First-principles data

Compound & Space group & System & Functional & Remark & Result \\
\hline
cubic hafnium monocarbide & Fm-3m, #225 & In in solid solution, rich limits from the elemental reference phases or the onset of spontaneous vacancy formation, neglecting secondary compound phases & optB86b-vdW on r2SCAN geometries & the same calculation in r2SCAN missed its lab check & equilibrium activation energy of diffusion by C vacancies, from its most stable site (Hf-rich) 3.54 eV; equilibrium activation energy of diffusion by C vacancies, from its most stable site (C-rich) 7.24 eV \\
cubic zirconium monocarbide & Fm-3m, #225 & Zn in solid solution, rich limits from the elemental reference phases or the onset of spontaneous vacancy formation, neglecting secondary compound phases & RPBE on r2SCAN geometries & the same calculation in r2SCAN missed its lab check & equilibrium activation energy of diffusion by C vacancies, from its most stable site (Zr-rich) 2.91 eV; equilibrium activation energy of diffusion by C vacancies, from its most stable site (C-rich) 3.78 eV \\
cubic titanium monocarbide & Fm-3m, #225 & Ge in solid solution, rich limits from the elemental reference phases or the onset of spontaneous vacancy formation, neglecting secondary compound phases & optB86b-vdW on r2SCAN geometries & the same calculation in r2SCAN missed its lab check & equilibrium activation energy of diffusion by C vacancies, from its most stable site (Ti-rich) 2.57 eV; equilibrium activation energy of diffusion by C vacancies, from its most stable site (C-rich) 3.43 eV \\
hexagonal molybdenum monocarbide & P-6m2, #187 & Pd in solid solution, rich limits from the elemental reference phases or the onset of spontaneous vacancy formation, neglecting secondary compound phases & optB86b-vdW on r2SCAN geometries & the same calculation in r2SCAN missed its lab check; this route is in doubt & equilibrium activation energy of diffusion by C vacancies, from its most stable site (Mo-rich) 6.92 eV; equilibrium activation energy of diffusion by C vacancies, from its most stable site (C-rich) 8.27 eV \\